Calculated properties

Crystal  Space group  Theory  Volume of the structure optimised with an ML potential alone [A^3/atom]  MLIP formation energy of the MLIP-relaxed structure [eV atom⁻¹]  MLIP E_hull (MLIP-relaxed structure) [meV/atom]
BiSrSb  I4/mmm  the learned potential PET-MAD, at its own relaxed structure and not DFT's  35.23  -0.667  120
Mn5Y2O8  I4/mmm  a learned potential, which relaxed it where DFT didn't  12.24  -2.563  127
Tl2SeO3  Cm  a learned potential, which relaxed it where DFT didn't  19.83  -0.903  9
K3CO4  P1  the learned potential PET-MAD, at its own relaxed structure and not DFT's  17.12  -1.710  31
ZnKSb  P4/nmm  the learned potential PET-MAD, at its own relaxed structure and not DFT's  28.84  -0.496  47
LuFe4B2  Cmmm  a learned potential, which relaxed it where DFT didn't  10.68  -0.219  107
VLaKO4  P4/nmm  a learned potential, which relaxed it where DFT didn't  13.68  -2.966  13
InPb2F7  C2/m  the learned potential PET-MAD, at its own relaxed structure and not DFT's  17.11  -2.633  70
Cd2Pd3Zr  P-3m1  the learned potential PET-MAD, at its own relaxed structure and not DFT's  17.49  -0.555  24
Ta2La4Ca3N8  I4/mmm  the learned potential PET-MAD, at its own relaxed structure and not DFT's  18.62  -1.313  142
MnMg2NCl3  P3m1  a learned potential, which relaxed it where DFT didn't  17.95  -1.529  93
RhBaSi  P213  the learned potential PET-MAD, at its own relaxed structure and not DFT's  24.03  -0.827  17
CuTcAs  P4/nmm  the learned potential PET-MAD, at its own relaxed structure and not DFT's  15.27  -0.022  175
ZnBi2O6  P42/mnm  the learned potential PET-MAD, at its own relaxed structure and not DFT's  12.79  -1.053  51
CsV3Bi4As  P6/mmm  the learned potential PET-OMATPES, at its own relaxed structure and not DFT's  29.39  -0.218  146
CrCs2As2  Ibam  a learned potential, which relaxed it where DFT didn't  33.68  -0.395  46
LuLiGeO4  I212121  a learned potential, which relaxed it where DFT didn't  11.13  -2.802  73
LaPt2Cu  P63/mmc  a learned potential, which relaxed it where DFT didn't  19.60  -0.690  129
POF2  P-1  a learned potential, which relaxed it where DFT didn't  15.02  -2.471  40
Ru3CaLi2P3  P4/nmm  the learned potential PET-MAD, at its own relaxed structure and not DFT's  16.65  -0.855  15
PtK2As2  Cmmm  a learned potential, which relaxed it where DFT didn't  26.77  -0.440  83
Mo2Zr3Ge3B  P63/mcm  a learned potential, which relaxed it where DFT didn't  15.86  -0.699  23
CuRbSb2Te4  Cmcm  a learned potential, which relaxed it where DFT didn't  31.63  -0.318  38
Pt4CaB4  I4/m  the learned potential PET-MAD, at its own relaxed structure and not DFT's  13.45  -0.464  53